Calculated properties

HSE run on Cu2ZnGeTe4 (space group I-42m), substitutional Mg on the Zn site, 1/4 substitution (remark: doubtful) finished: theoretical largest spacing between adjacent energy levels near the Fermi level = 0.474 eV
GGA-PBEsol run on EuC2 (space group I4/mmm), (100) surface, 3.8 Å film finished: mean nearest-neighbour (NN) spacing = 1.709 angstrom, slab thickness between the outermost nuclei = 2.164 angstrom, shortest interatomic distance = 1.271 angstrom
r²SCAN run on Ga4AlP2Sb3 (space group R3m), substitutional Cd on the Ga site (site 3 of 4), 1/16 substitution finished: a = 4.156 angstrom, c = 51.31 angstrom, avg. dopant–NN distance (4 neighbors) = 2.632 angstrom, change in cell volume per atom = 0.632 %
HISS run on Mo7RuN8 (space group P3m1), substitutional F on the N site (site 4 of 4), 1/16 substitution finished: mean density of states in a window of roughly ±0.4 eV centred on EF = 0.260 states/eV per atom
vdW-DF-C09 run on SnSi5C3Ge3 (space group Pmm2), substitutional As on the C site (site 1 of 3), 1/12 substitution (remark: doubtful: it includes the strain energy of another functional's geometry) finished: ΔE_sub = -0.56 eV
HSE run on Sr2YAg2 (space group P4/mbm), Au substituting for Ag, 1 in 12 (remark: doubtful: it includes the strain energy of another functional's geometry) finished: ΔE_sub = -1.07 eV
r²SCAN run on pentavanadium octasulfide (space group C2/m), substitutional Sc on the vanadium site (site 1 of 3), 1/10 substitution (remark: doubtful: it includes the strain energy of another functional's geometry) finished: ΔE_sub = -1.95 eV
optB86b-vdW run on In2Al4N3P3 (space group Cm) finished: mean density of states in a window of roughly ±0.4 eV centred on EF = 0.104 states/eV per atom
r2SCAN+D3(BJ) run on C3N2H4I (space group C2/m), sheet, 2 layers finished: cleaving energy = 0.28 J m-2
GGA-PBEsol run on Cu5Zn2Al, thin film exposing the (100) face, ~7 Å thick ({110} of the parent tetragonal lattice), outermost Al replaced by Ga finished: mean nearest-neighbour (NN) spacing = 2.497 angstrom, height difference Δz between the highest and lowest atoms = 5.705 angstrom, first-neighbor distance from a substitutional site to the film's host atoms = 2.460 angstrom
PBEsol+DMFT run on PtPd2Ni4 (space group R3m), Cu substituting for Ni (next to 6 Ni, 3 Pd and 3 Pt), 25% Cu finished: maximum long-time d-shell magnetic moment in the paramagnetic phase = 0.697 Bohr magnetons, largest instantaneous d-shell magnetic moment = 1.067 Bohr magnetons
r²SCAN run on Pb3CdS4 (space group Imm2) finished: volume per atom = 25.7 Å³ per atom
LAK run on TaNb12Sb3 (space group Pmmm) (remark: doubtful: it includes the strain energy of another functional's geometry) finished: E_f = -0.24 eV/atom
HSE run on Pb2CdSeTe2 (space group C2/m), (100) facet, 13.0 Å thick film finished: theoretical energy gap = 1.46 eV
PET-MAD-S 1.6 (machine-learned potential) run on Ca3Au9Sn2 (space group C2/m) (remark: doubtful: it relaxed to a cell whose proportions differ from the given one's by over 8%) finished: isotropic shear modulus μ (Hill approximation) = 12.30 GPa, Young's modulus (Voigt–Reuss–Hill average) = 35.17 GPa, Poisson's ratio (Hill) = 0.429, polycrystalline longitudinal elastic wave velocity vl = 2.929 km/s, polycrystalline transverse sound velocity = 1.032 km/s, Debye temperature (elastic) = 124.9 K
HSE run on CsRbNa2SeS (space group Imm2) finished: ρ = 3.349 g/cm³, mean nearest-neighbour (NN) spacing = 3.100 angstrom, a = 6.860 angstrom, b = 6.876 angstrom, c = 15.78 angstrom, avg. distance from S to its 4 NNs = 2.843 angstrom
DFT-LDA run on L12 Ni3Fe finished: mean density of states in a window of roughly ±0.4 eV centred on EF = 0.932 states/eV per atom, spin polarization near EF = -57.81 %, largest on-site spin moment = 2.733 Bohr magnetons [measured: ordered moment = 2.99 μB (Cu3Au type, for Fe, ordered state)]
GGA-PBEsol run on Nb2Pd9Bi (space group P4/mmm), substitutional Sc on the Nb site, 1/4 substitution finished: mean density of states in a window of roughly ±0.4 eV centred on EF = 0.560 states/eV per atom
r²SCAN run on MoPt2Si3 (space group Pmc21) finished: mean density of states in a window of roughly ±0.4 eV centred on EF = 0.204 states/eV per atom
GGA-PBEsol run on HfCrRuAl (space group F-43m) (remark: doubtful: the moment doesn't fit the electron count, so bands are partly filled on this k-mesh) finished: theoretical occupied-unoccupied gap = 0.000 eV
HSE run on CuPtSb (space group Cmce), (001) surface, 6.4 Å film (remark: doubtful) finished: vacuum work function = 4.68 eV
optB88-vdW run on HfPd3Te7Se (space group P3m1), substitutional P on the Te site (site 2 of 7), 1/21 substitution (remark: doubtful: it includes the strain energy of another functional's geometry) finished: ΔE_sub = 0.69 eV
rVV10 run on HfZrH4S4 (space group C2/m) finished: volume per atom = 19.1 Å³ per atom
r²SCAN run on 4H-germanium (space group P63/mmc), (10-11) facet, H-terminated 4.2 Å slab finished: theoretical minimum vertical band gap = 2.089 eV